- Pd5CuHg3 (I4mm), spin-orbit: if heavy: the bands' velocities (r2SCAN, with PBEsol's spin-orbit correction) ħω_p (r²SCAN) 5.70 eV
- HfTaN (P3m1), spin-orbit: if heavy: the bands' velocities (r2SCAN, with PBEsol's spin-orbit correction) ħω_p (r²SCAN) 3.35 eV
- Rh3Sn2Ge (P-6), spin-orbit: if heavy: the bands' velocities (r2SCAN, with PBEsol's spin-orbit correction) ħω_p (r²SCAN) 5.40 eV
- Tb4ZrAl15 (R-3m): r²SCAN ħω_p (r²SCAN) 3.81 eV, electrical resistivity of a square nanowire 8 nm wide at room temperature (r2SCAN) 43.4 micro-ohm cm, r2SCAN electron-phonon resistivity at 77 K in the Ziman approximation 2.69 micro-ohm cm, τ_Drude (300 K, r2SCAN) 15.2 fs, temperature coefficient of resistivity (TCR) due to electron-phonon scattering at room temperature, calculated with r2SCAN 0.382 % per K, ratio of the largest to the smallest principal resistivity 1.13
- LuCo2Si2 (P4/nmm): r²SCAN ħω_p (r²SCAN) 3.77 eV, electrical resistivity of a square nanowire 8 nm wide at room temperature (r2SCAN) 51.1 micro-ohm cm, r2SCAN electron-phonon resistivity at 77 K in the Ziman approximation 8.19 micro-ohm cm, τ_Drude (300 K, r2SCAN) 6.6 fs, temperature coefficient of resistivity (TCR) due to electron-phonon scattering at room temperature, calculated with r2SCAN 0.370 % per K, ratio of the largest to the smallest principal resistivity 2.88
- HfCoAl2 (Cmcm): the bands' velocities (r2SCAN, with PBEsol's spin-orbit correction) ħω_p (r²SCAN) 3.85 eV
- MgCu2Ge (P63/mmc): r²SCAN ħω_p (r²SCAN) 5.66 eV, electrical resistivity of a square nanowire 8 nm wide at room temperature (r2SCAN) 26.9 micro-ohm cm, r2SCAN electron-phonon resistivity at 77 K in the Ziman approximation 3.22 micro-ohm cm, τ_Drude (300 K, r2SCAN) 8.7 fs, temperature coefficient of resistivity (TCR) due to electron-phonon scattering at room temperature, calculated with r2SCAN 0.354 % per K, ratio of the largest to the smallest principal resistivity 1.88
- Ac3GeSe2 (Immm): r²SCAN ħω_p (r²SCAN) 3.45 eV, electrical resistivity of a square nanowire 8 nm wide at room temperature (r2SCAN) 47.6 micro-ohm cm, r2SCAN electron-phonon resistivity at 77 K in the Ziman approximation 5.40 micro-ohm cm, Drude transport lifetime τtr at room temperature 14.6 fs, temperature coefficient of resistivity (TCR) due to electron-phonon scattering at room temperature, calculated with r2SCAN 0.349 % per K, resistivity anisotropy ρ_max/ρ_min (r2SCAN) 1.16
- YTh2H6 (I4/mmm), spin-orbit: if heavy: the bands' velocities (r2SCAN, with PBEsol's spin-orbit correction) ħω_p (r²SCAN) 3.36 eV
- HfZrAl5Si (Pmma): the bands' velocities (r2SCAN, with PBEsol's spin-orbit correction) ħω_p (r²SCAN) 3.44 eV
- La2AsTe (R-3m), spin-orbit: if heavy: the bands' velocities (r2SCAN, with PBEsol's spin-orbit correction) ħω_p (r²SCAN) 3.55 eV
- Cu4Te5Se (Pmmn): r²SCAN ħω_p (r²SCAN) 3.16 eV, electrical resistivity of a square nanowire 8 nm wide at room temperature (r2SCAN) 66.7 micro-ohm cm, r2SCAN electron-phonon resistivity at 77 K in the Ziman approximation 17.50 micro-ohm cm, τ_Drude (300 K, r2SCAN) 6.2 fs, temperature coefficient of resistivity (TCR) due to electron-phonon scattering at room temperature, calculated with r2SCAN 0.342 % per K, resistivity anisotropy ρ_max/ρ_min (r2SCAN) 2.30
- W13Mo3 (Amm2): r²SCAN ħω_p (r²SCAN) 6.96 eV, electrical resistivity of a square nanowire 8 nm wide at room temperature (r2SCAN) 18.5 micro-ohm cm, electron-phonon resistivity at 77 K in the Ziman approximation 0.80 micro-ohm cm, τ_Drude (300 K, r2SCAN) 15.8 fs, temperature coefficient of resistivity (TCR) due to electron-phonon scattering at room temperature, calculated with r2SCAN 0.372 % per K, resistivity anisotropy ρ_max/ρ_min (r2SCAN) 1.01
- Sc3P2Te (P-3m1), spin-orbit: if heavy: the bands' velocities (r2SCAN, with PBEsol's spin-orbit correction) ħω_p (r²SCAN) 3.28 eV
- ScZr2B4C (R-3m): r²SCAN ħω_p (r²SCAN) 3.55 eV, electrical resistivity of a square nanowire 8 nm wide at room temperature (r2SCAN) 34.3 micro-ohm cm, r2SCAN electron-phonon resistivity at 77 K in the Ziman approximation 0.63 micro-ohm cm, τ_Drude (300 K, r2SCAN) 22.9 fs, temperature coefficient of resistivity (TCR) due to electron-phonon scattering at room temperature 0.537 % per K, resistivity anisotropy ρ_max/ρ_min (r2SCAN) 1.71
- SmNiGe3 (Cmmm): r²SCAN ħω_p (r²SCAN) 4.04 eV, electrical resistivity of a square nanowire 8 nm wide at room temperature (r2SCAN) 37.7 micro-ohm cm, r2SCAN electron-phonon resistivity at 77 K in the Ziman approximation 5.36 micro-ohm cm, τ_Drude (300 K, r2SCAN) 10.1 fs, temperature coefficient of resistivity (TCR) due to electron-phonon scattering at room temperature, calculated with r2SCAN 0.353 % per K, resistivity anisotropy ρ_max/ρ_min (r2SCAN) 4.15
- Tb2Ir2Ge (C2/c): r²SCAN ħω_p (r²SCAN) 2.81 eV, electrical resistivity of a square nanowire 8 nm wide at room temperature (r2SCAN) 108.9 micro-ohm cm, r2SCAN electron-phonon resistivity at 77 K in the Ziman approximation 23.19 micro-ohm cm, τ_Drude (300 K, r2SCAN) 5.6 fs, temperature coefficient of resistivity (TCR) due to electron-phonon scattering at room temperature, calculated with r2SCAN 0.344 % per K, ratio of the largest to the smallest principal resistivity 2.12
- Th2ScH6 (Immm), spin-orbit: if heavy: the bands' velocities (r2SCAN, with PBEsol's spin-orbit correction) ħω_p (r²SCAN) 3.30 eV
- DyAlB4 (P6/mmm): r²SCAN ħω_p (r²SCAN) 5.50 eV, electrical resistivity of a square nanowire 8 nm wide at room temperature (r2SCAN) 20.9 micro-ohm cm, r2SCAN electron-phonon resistivity at 77 K in the Ziman approximation 1.58 micro-ohm cm, τ_Drude (300 K, r2SCAN) 11.2 fs, temperature coefficient of resistivity (TCR) due to electron-phonon scattering at room temperature, calculated with r2SCAN 0.455 % per K, ratio of the largest to the smallest principal resistivity 1.69